α-cristobalite SiO2(101) with 4.9 single silanols per nm², reaction O-Ta(NMe2)3(OH)* + H2O → O-Ta(NMe2)2(OH)2* + HNMe2 (co-reactant's ligand exchange; following O-H* + Ta(NMe2)5 → O-Ta(NMe2)4* + HNMe2 and then O-Ta(NMe2)4* + H2O → O-Ta(NMe2)3(OH)* + HNMe2; the grafted Ta is bonded to one O of the surface), 1.63 nm² cell / rev-vdW-DF2//r2SCAN+rVV10 (remark: not checked against measurements) / E(pre-reaction complex) − E(surface) − E(gas-phase reactant) -0.97 eV / ΔE<sub>rxn</sub> (separated reactants → separated products) -0.48 eV / energy of the adsorbed products relative to the separated reactants, prior to desorption -1.47 eV / desorption energy E<sub>des</sub> of the gaseous product 0.99 eV